First-principles data

Formula  System  Functional  Remark  log₁₀[r(1 Torr, 25 °C)/s⁻¹] for reaction from the gas phase (r per free site)  log₁₀[r(1 Torr, 250 °C)/s⁻¹] for reaction from the gas phase (r per free site)  log₁₀[r(1 Torr, 600 °C)/s⁻¹] for reaction from the gas phase (r per free site)
Br-terminated Si(100)-(2×1) (one Br per dimer atom)  etch step (*Si)2(*SiBr)SiBr + HF(g) → (*Si)2SiBrF + *SiHBr (HF breaking the Si-Si dimer bond), periodic slab with a lateral area of 1.18 nm²  transition-state theory on HSE06-D3(BJ)//r²SCAN+rVV10  r2SCAN+rVV10 missed its lab check on barriers  -27.4  -14.4  -7.3